Computed values

- catangasite (TaGa3Ca3Si2O14), mobile electrons: HSE06 + spin-orbit coupling Seebeck coefficient at 900 K and a carrier concentration of 1e+18 cm⁻³ -649 uV/K, Seebeck coefficient at 900 K and a carrier concentration of 1e+19 cm⁻³ -452 uV/K, Seebeck coefficient at 900 K and a carrier concentration of 1e+20 cm⁻³ -260 uV/K, Seebeck coefficient at 900 K and a carrier concentration of 1e+21 cm⁻³ -93 uV/K
- PbTe2 in Pa-3, electrons: r2SCAN + spin-orbit coupling (remark: The undoped crystal's own electrons and holes change the coefficient by 10 μV/K or more up to 10¹⁹ per cm³ at 300 K, up to 10²⁰ at 600 K and up to 10²¹ at 900 K, and the second set's often at heavier doping and lower temperature too. Those values, of which some even have their sign reversed, hang on the gap, and on giving electrons and holes the same relaxation time. r2SCAN can close a real gap. HSE06 gives these bands no gap) Seebeck coefficient at 900 K and a carrier concentration of 1e+18 cm⁻³ 54 uV/K, Seebeck coefficient at 900 K and a carrier concentration of 1e+19 cm⁻³ 43 uV/K, Seebeck coefficient at 900 K and a carrier concentration of 1e+20 cm⁻³ -66 uV/K, Seebeck coefficient at 900 K and a carrier concentration of 1e+21 cm⁻³ -135 uV/K
- rhombohedral BaAl2O7B2 in R32, rhombohedral, mobile holes (h⁺): r2SCAN + spin-orbit coupling (remark: The holes are so heavy that they may hop rather than move in bands, which the calculation assumes) Seebeck coefficient at 900 K and a carrier concentration of 1e+18 cm⁻³ 873 uV/K, Seebeck coefficient at 900 K and a carrier concentration of 1e+19 cm⁻³ 675 uV/K, Seebeck coefficient at 900 K and a carrier concentration of 1e+20 cm⁻³ 476 uV/K, Seebeck coefficient at 900 K and a carrier concentration of 1e+21 cm⁻³ 278 uV/K
- Pt2Bi2O7 pyrochlore, mobile holes (h⁺): HSE06 + spin-orbit coupling Seebeck coefficient at 900 K and a carrier concentration of 1e+18 cm⁻³ 679 uV/K, Seebeck coefficient at 900 K and a carrier concentration of 1e+19 cm⁻³ 481 uV/K, Seebeck coefficient at 900 K and a carrier concentration of 1e+20 cm⁻³ 287 uV/K, Seebeck coefficient at 900 K and a carrier concentration of 1e+21 cm⁻³ 123 uV/K
- K2Na4Be2O5 in P42/mnm, electrons: r2SCAN + spin-orbit coupling Seebeck coefficient at 900 K and a carrier concentration of 1e+18 cm⁻³ -535 uV/K, Seebeck coefficient at 900 K and a carrier concentration of 1e+19 cm⁻³ -338 uV/K, Seebeck coefficient at 900 K and a carrier concentration of 1e+20 cm⁻³ -157 uV/K
- monoclinic SnYF7 in P21/c, monoclinic, mobile electrons: r2SCAN + spin-orbit coupling Seebeck coefficient at 900 K and a carrier concentration of 1e+18 cm⁻³ -610 uV/K, Seebeck coefficient at 900 K and a carrier concentration of 1e+19 cm⁻³ -412 uV/K, Seebeck coefficient at 900 K and a carrier concentration of 1e+20 cm⁻³ -221 uV/K, Seebeck coefficient at 900 K and a carrier concentration of 1e+21 cm⁻³ -57 uV/K
- chalcopyrite ZnSiP2, mobile electrons: HSE06 + spin-orbit coupling Seebeck coefficient at 900 K and a carrier concentration of 1e+18 cm⁻³ -633 uV/K, Seebeck coefficient at 900 K and a carrier concentration of 1e+19 cm⁻³ -436 uV/K, Seebeck coefficient at 900 K and a carrier concentration of 1e+20 cm⁻³ -248 uV/K, Seebeck coefficient at 900 K and a carrier concentration of 1e+21 cm⁻³ -98 uV/K
- monazite-type BiPO4 in P21/c, monoclinic, mobile holes (h⁺): HSE06 + spin-orbit coupling Seebeck coefficient at 900 K and a carrier concentration of 1e+18 cm⁻³ 821 uV/K, Seebeck coefficient at 900 K and a carrier concentration of 1e+19 cm⁻³ 623 uV/K, Seebeck coefficient at 900 K and a carrier concentration of 1e+20 cm⁻³ 425 uV/K, Seebeck coefficient at 900 K and a carrier concentration of 1e+21 cm⁻³ 232 uV/K
- monoclinic NbS4 in C2/c, monoclinic, mobile holes (h⁺): r2SCAN + spin-orbit coupling (remark: The undoped crystal's own electrons and holes change the coefficient by 10 μV/K or more up to 10¹⁸ per cm³ at 900 K, and the second set's often at heavier doping and lower temperature too. Those values hang on the gap, and on giving electrons and holes the same relaxation time. r2SCAN usually makes a gap too narrow) Seebeck coefficient at 900 K and a carrier concentration of 1e+18 cm⁻³ 547 uV/K, Seebeck coefficient at 900 K and a carrier concentration of 1e+19 cm⁻³ 525 uV/K, Seebeck coefficient at 900 K and a carrier concentration of 1e+20 cm⁻³ 328 uV/K, Seebeck coefficient at 900 K and a carrier concentration of 1e+21 cm⁻³ 126 uV/K
- tetragonal Sn2BeMgP4 in I-4, tetragonal, mobile electrons: HSE06 + spin-orbit coupling Seebeck coefficient at 900 K and a carrier concentration of 1e+18 cm⁻³ -680 uV/K, Seebeck coefficient at 900 K and a carrier concentration of 1e+19 cm⁻³ -483 uV/K, Seebeck coefficient at 900 K and a carrier concentration of 1e+20 cm⁻³ -297 uV/K, Seebeck coefficient at 900 K and a carrier concentration of 1e+21 cm⁻³ -144 uV/K
- antifluorite SnCa2, mobile electrons: HSE06 + spin-orbit coupling Seebeck coefficient at 900 K and a carrier concentration of 1e+18 cm⁻³ -486 uV/K, Seebeck coefficient at 900 K and a carrier concentration of 1e+19 cm⁻³ -418 uV/K, Seebeck coefficient at 900 K and a carrier concentration of 1e+20 cm⁻³ -232 uV/K, Seebeck coefficient at 900 K and a carrier concentration of 1e+21 cm⁻³ -87 uV/K
- tetragonal ordered Mg0.5Hg0.5Te in I-42d, tetragonal, mobile holes (h⁺): HSE06 + spin-orbit coupling Seebeck coefficient at 900 K and a carrier concentration of 1e+18 cm⁻³ 642 uV/K, Seebeck coefficient at 900 K and a carrier concentration of 1e+19 cm⁻³ 444 uV/K, Seebeck coefficient at 900 K and a carrier concentration of 1e+20 cm⁻³ 252 uV/K, Seebeck coefficient at 900 K and a carrier concentration of 1e+21 cm⁻³ 100 uV/K
- tetragonal TiLi2F6 in P42/mnm, tetragonal, mobile holes (h⁺): HSE06 + spin-orbit coupling Seebeck coefficient at 900 K and a carrier concentration of 1e+18 cm⁻³ 813 uV/K, Seebeck coefficient at 900 K and a carrier concentration of 1e+19 cm⁻³ 614 uV/K, Seebeck coefficient at 900 K and a carrier concentration of 1e+20 cm⁻³ 417 uV/K, Seebeck coefficient at 900 K and a carrier concentration of 1e+21 cm⁻³ 226 uV/K
- orthorhombic ZrPbO3 in Pnma, orthorhombic, mobile holes (h⁺): r2SCAN + spin-orbit coupling Seebeck coefficient at 900 K and a carrier concentration of 1e+18 cm⁻³ 740 uV/K, Seebeck coefficient at 900 K and a carrier concentration of 1e+19 cm⁻³ 542 uV/K, Seebeck coefficient at 900 K and a carrier concentration of 1e+20 cm⁻³ 345 uV/K, Seebeck coefficient at 900 K and a carrier concentration of 1e+21 cm⁻³ 158 uV/K
- orthorhombic ordered InAs0.25P0.75 in Amm2, orthorhombic, mobile electrons: r2SCAN + spin-orbit coupling Seebeck coefficient at 900 K and a carrier concentration of 1e+18 cm⁻³ -299 uV/K, Seebeck coefficient at 900 K and a carrier concentration of 1e+19 cm⁻³ -139 uV/K
- stannite ZnCu2SiTe4, mobile holes (h⁺): HSE06 + spin-orbit coupling Seebeck coefficient at 900 K and a carrier concentration of 1e+18 cm⁻³ 500 uV/K, Seebeck coefficient at 900 K and a carrier concentration of 1e+19 cm⁻³ 394 uV/K, Seebeck coefficient at 900 K and a carrier concentration of 1e+20 cm⁻³ 212 uV/K, Seebeck coefficient at 900 K and a carrier concentration of 1e+21 cm⁻³ 90 uV/K